Ru3As7P5 [P1] was studied in LDA (remark: doubtful: it includes the strain energy of another functional's geometry), where its energy of mixing from RuP4 and RuAs4 in the P-1 structure equals 33.75 meV/atom.